First-principles data

AsP, sheet | DFT (PBEsol) (remark: doubtful) | ionization energy 6.0 eV
Ca2Pd3Sb2 in C2/m, monoclinic | r2SCAN meta-GGA | energy of formation -0.8 eV/atom
Ca2Pt3CuGa4 in P-4m2, tetragonal | r2SCAN+SOC | density of states within about 0.4 eV of the Fermi level 0.446 states/eV per atom
NiNb2S6 in C2/m, monoclinic, neutral S interstitial, 27 atoms/cell | vdW-DF-cx | density of states within about 0.4 eV of the Fermi level 0.232 states/eV per atom
TiNb2Ru3(1 1 0) slab in P4/mmm, tetragonal, 4.3 Å slab | HSE06 hybrid DFT | calculated band gap 0.0 eV
TiFe4In in F-43m, cubic, Ta atom occupying a Ti lattice site, 1 out of 4 | r2SCAN meta-GGA (remark: doubtful) | lattice constant a 6.913 Å | mean distance from the doped site to its 16 nearest neighbours 2.897 Å | change in volume per atom 0.019 %
Cd2Hg2S3Se in Pm, monoclinic | DFT (PBEsol) | volume 26 Å³/atom
FeCuSb2Te2 in Pmc21 | r2SCAN meta-GGA (remark: not the ground state) | volume 29 Å³/atom
Zr3IrRh2Zn3 in P31m, trigonal, neutral interstitial N, 27 atoms/cell | r2SCAN meta-GGA | largest shift of a host atom 0.395 Å
MnP-type NiSi(0 0 1) slab in Pnma, orthorhombic, 13.8 Å slab | DFT-LDA | work function 4.5 eV; vs observed: NiSi (Pnma): work function = 4.82 eV
La6Ir2PtNi in R3, rhombohedral | r2SCAN+SOC | density of states within about 0.4 eV of the Fermi level 0.749 states/eV per atom
CoPd4Al5 in P4/mmm | DFT (PBEsol) | net moment 0.0 μB/atom
Ce2Fe2O3S2(1 0 0) slab in I4/mmm, tetragonal, 5.8 Å slab | DFT (PBEsol) | mean distance to the nearest neighbour 2.175 Å | distance between the film's outermost nuclei 4.421 Å | shortest distance between two atoms 1.916 Å
PdNiCu in I4mm, (110) surface, 7.5 Å film | MACE-MPA-0 (machine-learned potential) | surface energy 1.6 J/m2
SrMgIrO6 in P312, trigonal | DFT (PBEsol) | energy of formation -1.6 eV/atom
CaRhIrSn2 in P4/nmm, (100) surface, 6.6 Å film | r2SCAN meta-GGA | work function 4.0 eV
Fe2ZnAl in P4/mmm, tetragonal | r2SCAN meta-GGA | lattice constant a 3.633 Å | lattice constant c 3.848 Å | density 6.673 g/cm³ | mean distance to the nearest neighbour 2.569 Å | mean distance from Fe to its 12 nearest neighbours 2.620 Å
In4PAsSb2 in P3m1 | MACE-MPA-0 (machine-learned potential) | bulk modulus 47 GPa
PtAg, (110) film, about 8 Å thick ({100} on the underlying cubic axes), with Cu for the outermost Ag | DFT (PBEsol) | mean distance to the nearest neighbour 2.586 Å | height between the outermost atoms 5.604 Å | distance from a replaced site to the nearest atom of the rest of the film 2.532 Å
Rb2NbCl6 in Fm-3m, cubic, S atom occupying a Cl lattice site, 1 out of 24 | r2SCAN meta-GGA | lattice constant a 10.08 Å | mean distance from the doped site to its nearest neighbour 2.192 Å | change in volume per atom 0.439 %
CoIn8 in P31m, trigonal, neutral missing In atom (next to 1 Co and 8 In), 27 atoms/cell | r2SCAN meta-GGA | density of states within about 0.4 eV of the Fermi level 0.538 states/eV per atom
ferroelectric LiNbO3 in R3c, Pt substituting for Li, 1 in 14 | r2SCAN meta-GGA | lattice constant a 5.162 Å | lattice constant c 13.94 Å | mean distance from the doped site to its 6 nearest neighbours 2.325 Å | change in volume per atom 1.367 %
Mn3Si in Fm-3m, Co substituting for Mn (next to 4 Mn and 4 Si), 1 in 24 | r2SCAN meta-GGA | density of states within about 0.4 eV of the Fermi level 0.724 states/eV per atom | spin polarisation near the Fermi level 22.56 % | net spin moment of the cell 57.02 μB | largest spin moment on one atom 2.890 μB
CdZn7S8 in Pm, monoclinic, P atom occupying a S lattice site (site 6 of 8), 1 out of 16 | r2SCAN+D4 (remark: doubtful) | net spin moment of the cell 0.333 μB | largest spin moment on one atom 0.114 μB
GaSc2Al2N5 in C2/m, monoclinic | DFT-LDA | calculated band gap 1.1 eV
TaNb3Ru4 in I4/mmm | RPA@r2SCAN (remark: doubtful: the cell and its end members may not have kept one structure) | energy of mixing from TaRu and NbRu in the P4/mmm structure -29.78 meV/atom
SrTeO4 in Pbcn, (001) surface, 7.6 Å film | r2SCAN meta-GGA | surface energy 0.9 J/m2
TaAu5 in C2/m, (100) surface, 17.9 Å film | HISS | density of states within about 0.2 eV of the Fermi level 0.342 states/eV per atom
Cd2SSe in Pmmn, (010) surface, 11.0 Å film | DFT-LDA (remark: doubtful: it includes the strain energy of another functional's geometry) | surface energy 0.5 J/m2
orthorhombic Sb2Se3 in Pnma, orthorhombic | HSE06@PBE | calculated band gap 1.3 eV; vs observed: band gap = 1.2 eV (orthorhombic)
Ba2MgZn3Ga4 in P-4m2, tetragonal | r2SCAN meta-GGA | lattice constant a 4.501 Å | lattice constant c 11.28 Å
SnGeTe3 in P-31m, trigonal | DFT-LDA (remark: without LO-TO splitting) | top optical phonon 274 cm-1